First-principles data

Formula & Case & Functional & Remark & Result \\
\hline
hydroxylated rutile SnO₂(110) with 4.7 on-top OH and 4.7 bridging OH per square nanometre & reaction O-GaMe2* + H2O → O-GaMe(OH)* + CH4 (co-reactant's ligand exchange; following O-H* + GaMe3 → O-GaMe2* + CH4; the grafted Ga is bonded to one O and one OH of the surface), 1.29 nm² slab cell & r2SCAN+rVV10 & sensitive to the slab's thickness & length of the new Ga-O bond in the product 1.84 Å; length of the new H-O bond in the product 1.10 Å \\
amorphous InGaZnO₄ with an areal OH density of 6.9 groups/nm² & reaction O-GaEt2* + H2O → O-GaEt(OH)* + C2H6 (co-reactant's ligand exchange; following O-H* + GaEt3 → O-GaEt2* + C2H6; the grafted Ga is bonded to two O of the surface), 1.16 nm² slab cell & r2SCAN+rVV10 & one patch of a glass that a learned potential made & length of the new Ga-O bond in the product 1.92 Å \\